Computed values

rhombohedral Mg2Pd4InSn intermetallic in R-3m by r²SCAN → ε2^inter(3 eV) 8.2, ε2^inter(5 eV) 5.6
orthorhombic DyNiGa intermetallic in Pnma by r²SCAN → ε2^inter(3 eV) 12, ε2^inter(5 eV) 7.2
orthorhombic Ti6MnFe5 intermetallic in Cmmm by r²SCAN → ε2^inter(3 eV) 30, ε2^inter(5 eV) 10
cubic YbPt4Hg intermetallic in F-43m by r²SCAN → ε2^inter(3 eV) 18, ε2^inter(5 eV) 7.1
SrPd2SnSb in P4/nmm by r²SCAN → ε2^inter(0.5 eV) 48, ε2^inter(0.75 eV) 32, ε2^inter(1 eV) 23, ε2^inter(1.25 eV) 18, ε2^inter(1.5 eV) 17, ε2^inter(2 eV) 8.1
CoPtZn2 in P4/mmm by r²SCAN → ε2^inter(0.5 eV) 43, ε2^inter(0.75 eV) 40, ε2^inter(1 eV) 44, ε2^inter(1.25 eV) 34, ε2^inter(1.5 eV) 28, ε2^inter(2 eV) 23
orthorhombic CaAg2Ga6 intermetallic in Immm by r²SCAN → ε2^inter(0.5 eV) 50, ε2^inter(0.75 eV) 38, ε2^inter(1 eV) 30, ε2^inter(1.25 eV) 23, ε2^inter(1.5 eV) 29, ε2^inter(2 eV) 30
orthorhombic Ca3Au2Ga9 intermetallic in Immm by r²SCAN → ε2^inter(0.5 eV) 53, ε2^inter(0.75 eV) 48, ε2^inter(1 eV) 49, ε2^inter(1.25 eV) 45, ε2^inter(1.5 eV) 36, ε2^inter(2 eV) 30
AgAuZn2 in Cm by r²SCAN → ε2^inter(0.5 eV) 56, ε2^inter(0.75 eV) 30, ε2^inter(1 eV) 27, ε2^inter(1.25 eV) 21, ε2^inter(1.5 eV) 19, ε2^inter(2 eV) 13
monoclinic La6Ge2PS3 in C2/m by r²SCAN+rVV10 → ε2^inter(3 eV) 7.4, ε2^inter(5 eV) 6.9
monoclinic V2W5 intermetallic in C2/m by r²SCAN → ε2^inter(3 eV) 23, ε2^inter(5 eV) 22
η-MgZn2 in P63/mmc by r²SCAN → ε2^inter(0.5 eV) 63, ε2^inter(0.75 eV) 68, ε2^inter(1 eV) 94, ε2^inter(1.25 eV) 70, ε2^inter(1.5 eV) 57, ε2^inter(2 eV) 38
orthorhombic ScZr2Cu intermetallic in Immm by r²SCAN → ε2^inter(3 eV) 13, ε2^inter(5 eV) 8.0
tetragonal Zr5Pd4Zn intermetallic in P4/mmm by r²SCAN → ε2^inter(3 eV) 6.3, ε2^inter(5 eV) 11
trigonal Sc4Ni2Cu3 intermetallic in P-3m1 by r²SCAN → ε2^inter(0.5 eV) 81, ε2^inter(0.75 eV) 59, ε2^inter(1 eV) 42, ε2^inter(1.25 eV) 26, ε2^inter(1.5 eV) 17, ε2^inter(2 eV) 11
rhombohedral SnP3 (tin phosphide) in R-3m by r²SCAN → ε2^inter(3 eV) 15, ε2^inter(5 eV) 13
rhombohedral Ca2Pd3Al intermetallic in R-3m by r²SCAN → ε2^inter(3 eV) 8.5, ε2^inter(5 eV) 5.0
hexagonal LuNi2Al3 intermetallic in P6/mmm by r²SCAN → ε2^inter(3 eV) 12, ε2^inter(5 eV) 8.5
orthorhombic Mg6RhAg5 intermetallic in Immm by r²SCAN → ε2^inter(3 eV) 6.0, ε2^inter(5 eV) 3.4
trigonal Ti8Ga4C3N in P-3m1 by r²SCAN → ε2^inter(3 eV) 14, ε2^inter(5 eV) 12
orthorhombic Mg5Pt6In intermetallic in Immm by r²SCAN → ε2^inter(0.5 eV) 28, ε2^inter(0.75 eV) 20, ε2^inter(1 eV) 21, ε2^inter(1.25 eV) 18, ε2^inter(1.5 eV) 17, ε2^inter(2 eV) 15
hexagonal YTiB4 (yttrium titanium boride) in P6/mmm by r²SCAN → ε2^inter(3 eV) 12, ε2^inter(5 eV) 9.6
hexagonal Sc6NiSe2 (scandium nickel selenide) in P-62m by r²SCAN → ε2^inter(0.5 eV) 47, ε2^inter(0.75 eV) 33, ε2^inter(1 eV) 24, ε2^inter(1.25 eV) 27, ε2^inter(1.5 eV) 22, ε2^inter(2 eV) 14
Sr2Au17 in R-3m by r²SCAN → ε2^inter(0.5 eV) 133, ε2^inter(0.75 eV) 68, ε2^inter(1 eV) 37, ε2^inter(1.25 eV) 22, ε2^inter(1.5 eV) 18, ε2^inter(2 eV) 8.5